Simulation summary

Q: What does r2SCAN+rVV10 give for MoRe2As7 in #42?
A: The modulus of elasticity in shear is 119 GPa and the E is 291 GPa.

Q: What does DFT-r2SCAN give for Mn2Co3Sb2 in R3m?
A: The calculated bandgap energy is 0.0 eV.

Task: estimate the r2SCAN+rVV10 result for the (110) face of (CO2)(TeF6) in #2.
Answer: γ_surf 0.1 J/m2

Task: estimate the DFT-r2SCAN result for Sr2Pa3Hf5N10 in #12.
Answer: volume per atom 14 Å³ per atom

Q: What does DFT-r2SCAN give for a Ba2Ru2Cu4As5(001) slab in #139?
A: The γ_surf is 0.7 J/m2.

Task: estimate the DFT-HSE06 result for RbBa4O4 in #87.
Answer: calculated bandgap energy 0.0 eV

Q: What does DFT-r2SCAN give for ordered Sr0.5Ca0.5Rh2 in #164?
A: The volume per atom is 18 Å³ per atom.

Q: What does DFT-r2SCAN give for Ir3Cu3Ga8 in #221?
A: The total magnetic moment per atom is 0.0 μB per atom.